Relaxed structures from a DFT study of the reaction AlCl3* → AlCl2* + Cl* on Ir(111) precovered with 4.8 AlCl per nm²

They can include metastable forms and reference structures, such as a clean host or a free molecule. Learned potentials proposed many of the starting structures, and made any amorphous part.

A slab (Al5Cl5Ir96), relaxed in rev-vdW-DF2 with the first 64 atoms held:
106
Lattice="10.9144 0 0 -5.4572 9.4522 0 0 0 27.5" pbc="T T F"
Ir 1.364 0.788 6
Ir 4.093 0.788 6
Ir 6.822 0.788 6
Ir 9.55 0.788 6
Ir 0 3.151 6
Ir 2.729 3.151 6
Ir 5.457 3.151 6
Ir 8.186 3.151 6
Ir -1.364 5.514 6
Ir 1.364 5.514 6
Ir 4.093 5.514 6
Ir 6.822 5.514 6
Ir -2.729 7.877 6
Ir 0 7.877 6
Ir 2.729 7.877 6
Ir 5.457 7.877 6
Ir 0 0 8.228
Ir 2.729 0 8.228
Ir 5.457 0 8.228
Ir 8.186 0 8.228
Ir -1.364 2.363 8.228
Ir 1.364 2.363 8.228
Ir 4.093 2.363 8.228
Ir 6.822 2.363 8.228
Ir -2.729 4.726 8.228
Ir 0 4.726 8.228
Ir 2.729 4.726 8.228
Ir 5.457 4.726 8.228
Ir -4.093 7.089 8.228
Ir -1.364 7.089 8.228
Ir 1.364 7.089 8.228
Ir 4.093 7.089 8.228
Ir 0 1.575 10.456
Ir 2.729 1.575 10.456
Ir 5.457 1.575 10.456
Ir 8.186 1.575 10.456
Ir -1.364 3.938 10.456
Ir 1.364 3.938 10.456
Ir 4.093 3.938 10.456
Ir 6.822 3.938 10.456
Ir -2.729 6.301 10.456
Ir 0 6.301 10.456
Ir 2.729 6.301 10.456
Ir 5.457 6.301 10.456
Ir -4.093 8.665 10.456
Ir -1.364 8.665 10.456
Ir 1.364 8.665 10.456
Ir 4.093 8.665 10.456
Ir 1.364 0.788 12.684
Ir 4.093 0.788 12.684
Ir 6.822 0.788 12.684
Ir 9.55 0.788 12.684
Ir 0 3.151 12.684
Ir 2.729 3.151 12.684
Ir 5.457 3.151 12.684
Ir 8.186 3.151 12.684
Ir -1.364 5.514 12.684
Ir 1.364 5.514 12.684
Ir 4.093 5.514 12.684
Ir 6.822 5.514 12.684
Ir -2.729 7.877 12.684
Ir 0 7.877 12.684
Ir 2.729 7.877 12.684
Ir 5.457 7.877 12.684
Ir 2.748 0.004 14.902
Ir 5.473 0.002 14.911
Ir 8.182 0 14.908
Ir 1.382 2.363 14.895
Ir 4.113 2.366 14.905
Ir 6.832 2.366 14.946
Ir 9.546 2.364 14.876
Ir -2.716 4.717 14.913
Ir 0.012 4.732 14.905
Ir 2.729 4.726 14.923
Ir 5.468 4.713 14.912
Ir -1.351 7.088 14.892
Ir 1.368 7.07 14.921
Ir 4.082 7.073 14.914
Ir 6.808 7.069 14.886
Ir 5.45 9.448 14.904
Ir 2.723 1.541 17.079
Ir 8.254 1.545 17.141
Ir 0.014 1.563 17.076
Ir -1.305 3.887 17.117
Ir 1.335 3.885 17.117
Ir 4.117 3.912 17.131
Ir -0.051 6.286 17.119
Ir 5.466 6.332 17.078
Ir -2.733 6.373 17.087
Ir -4.087 8.663 17.069
Ir -1.39 8.672 17.077
Ir 1.371 8.658 17.123
Ir 4.133 8.655 17.085
Ir 6.84 3.968 17.217
Ir 2.768 6.302 17.234
Ir 5.442 1.548 17.255
Al -2.548 4.867 19.014
Al 6.94 0.694 19.11
Al 5.502 3.218 19.139
Al 2.731 4.597 19.078
Al 1.244 7.046 19.077
Cl 1.185 5.289 20.65
Cl 6.895 2.264 20.792
Cl 4.176 4.042 20.817
Cl 1.364 8.534 20.803
Cl -2.455 5.337 21.072
